{"formula": "Cu2ZnGeTeS3", "sg": "Cm, #8", "xc": "AMSET without the carriers' screening of phonons (r2SCAN's bands fitted to HSE06's, with spin-orbit coupling)", "ratio of POP to total scattering rate for electrons in the pristine crystal at T = 300 K [%]": 94, "AMSET peak σS² along the most favourable axis divided by σS² along the least favourable axis at equal n-type doping and 300 K": 1.4, "(S²σ)_max along the best-performing axis (n-type, T = 300 K, AMSET) [μW/(cm K²)]": 9.0, "AMSET n-type conductivity at 300 K for n = 10¹⁹ cm⁻³ [S/cm]": 385, "AMSET carrier mobility at an n-type doping level of 10¹⁹ cm⁻³ and T = 300 K [cm²/Vs]": 241}